Computed values

compound, space group, system, method, remark, result
free-standing (010) slab of monoclinic (P21/c) ZrO2 with 5 cation layers, -, without adsorbed species, r²SCAN+rVV10, not checked against measurements, surface energy per unit area (mean of both faces) 1.61 J m-2; ΔE vs. bulk monoclinic (P21/c) 539.0 meV per cation; absolute value of the vacuum-level discontinuity across the film 0.00 eV
TiAlN2, "I41/amd, no. 141", "bound Ar–vacancy pair, with the vacancy on the Al site,, Ar coordinated by 6 N + 3 Ti + 5 Al, one Ti relocated to an Al site", RPBE on rescaled r²SCAN geometries, "not checked against measurements; the small cell strains the interstitial, raising its energy; the lone vacancy reconstructs, with one Ti atom moved from its own site to a site of Al", "vacancy trapping energy of interstitial argon neglecting zero-point energy (positive when trapping is favorable) 4.84 eV; Ar–vacancy binding energy (relative to interstitial Ar, positive for attraction, with r2SCAN ZPE correction) 4.83 eV"